Crystal	System	Method	Remark	Result
La-for-Hf substitution in a monoclinic HfO2(010) stack with TiN(001) electrodes on both sides	in m-HfO2, 8.3 Å from the outermost atomic plane of the electrode at interface 1, coordinated by 7 O, 9.4×10¹³ cm⁻²	r2SCAN	one site in one model	defect charge state q at the Fermi level of the electrode -1 e; Bader electron transfer from the defect to the electrode -0.43; net Bader charge of the La atom 2.14 e; shortest bond length of the La atom, to O 2.24 angstrom
N-for-O substitution in a monoclinic HfO2(010) stack with W(110) electrodes on both sides	in m-HfO2, 9.8 Å from the outermost atomic plane of the electrode at interface 1, coordinated by 3 Hf, 9.4×10¹³ cm⁻²	r2SCAN	one site in one model	defect charge state q at the Fermi level of the electrode -1 e; Bader electron transfer from the defect to the electrode -0.25; net Bader charge of the N atom -1.66 e; shortest bond length of the N atom, to Hf 1.98 angstrom
C_O in orthorhombic Hf0.5Zr0.5O2 between TiN(111) electrodes with 5.6 extra O per nm²	in Hf0.5Zr0.5O2 (orthorhombic), d = 6.7 Å from the outer electrode plane at interface 1, bonded neighbors 2 Hf + 1 Zr, 6.3x10^13 cm^-2	HSE06	one site in one model; run without spin	defect charge state q at the Fermi level of the electrode -2 e; Bader electron transfer from the defect to the electrode -0.88; shortest bond length of the C atom, to Zr 2.06 angstrom; net Bader charge of the C atom -1.86 e
O vacancy in an Mo(110)–m-HfO2(010)–Mo(110) sandwich containing 5.6 surplus O atoms per nm²	in m-HfO2, 6.9 Å from the outermost atomic plane of the electrode at interface 2, coordinated by 4 Hf, 9.4×10¹³ cm⁻²	LAK	one site in one model	defect charge state q at the Fermi level of the electrode 0.00 e; Bader electron transfer from the defect to the electrode 0.00
La on Zr's site in a stack of monoclinic ZrO2(010) between TiN(001) electrodes with 5.5 more O per nm²	10.8 Å from the electrode's outer plane at interface 1, in the monoclinic ZrO2, at a site bonded to 7 O, 9.2×10¹³ per cm²	LAK	one site in one model	defect charge state q at the Fermi level of the electrode -1 e; Bader electron transfer from the defect to the electrode -0.33; net Bader charge of the La atom 2.17 e